Calculated properties

- Pd<sub>6</sub>Au<sub>2</sub>Zn<sub>3</sub>Cd (space group I4mm): rev-vdW-DF2 DOS within ~0.4 eV of E<sub>F</sub> 0.258 states/eV per atom
- H2AsPZrO6 (space group P3): DFT-r2SCAN calculated energy gap 5.4 eV
- Cs<sub>2</sub>AuCl (space group P4/mmm): SevenNet-l3i5 (machine-learned potential) elastic stiffness coefficient c<sub>44</sub> 4.01 GPa, Voigt-Reuss-Hill Poisson ratio ν<sub>VRH</sub> 0.303, longitudinal acoustic velocity (polycrystalline average) 1.962 km/s, isotropic aggregate V<sub>S</sub> 1.042 km/s, Debye temperature from elastic constants 101.1 K
- BaSb2O6 (space group P4/mmm), -1% biaxial strain in the (001) plane: DFT-r2SCAN unit cell dimension a 3.908 Å, c 8.131 Å, crystallographic density D<sub>x</sub> 6.376 g/cm^3, average distance from each atom to its closest neighbor 2.053 Å, shortest bond length from Sb to its first coordination sphere 1.890 Å, longest Sb–X distance (X = first-shell neighbor) 2.175 Å